the spin-polarised Bethe-Salpeter equation (on G0W0's levels from HSE06) run on LiNiC3O6 (P-31m) finished: lowest d–d excitation energy from the Bethe–Salpeter equation = 1.20 eV
the spin-polarised Bethe-Salpeter equation (on G0W0's levels from HSE06) run on NiV2O4(SeO3)2 (P-1) finished: lowest d–d excitation energy from the Bethe–Salpeter equation = 0.97 eV
the spin-polarised Bethe-Salpeter equation (on G0W0's levels from HSE06) run on Sr2NiWO6 (I4/m) finished: lowest d–d excitation energy from the Bethe–Salpeter equation = 1.41 eV
the spin-polarised Bethe-Salpeter equation (on G0W0's levels from HSE06) run on CaVSi2O6 (C2/c, no. 15) finished: lowest d–d excitation energy from the Bethe–Salpeter equation = 1.17 eV